## adsorbate-free TiN(100) versus a-Si3N4 with coverages of 4.3 NH2 nm⁻² and 4.3 NH nm⁻², initial uptake of bis(ethylcyclopentadienyl)ruthenium after the inhibitor acetylacetone (enol) (100 Pa; a layer with a one-molecule gap in each cell wherever it stays), at 10 Pa precursor
transition-state theory on r2SCAN+rVV10 (no better than guessing on published processes) results
remark: this method missed its lab check on sticking probabilities; first steps on ideal surfaces, not a film's selectivity; one patch of a glass that a learned potential made; the slab has a lower form; this approach missed its lab check on selectivity; uptake on Si3N4 is rough; uptake on TiN(100) is rough
log₁₀(r(TiN(100))/r(Si3N4)), T = 150 °C: 4.7
log₁₀(r(TiN(100))/r(Si3N4)), T = 250 °C: 3.9
log₁₀(r(TiN(100))/r(Si3N4)), T = 350 °C: 3.4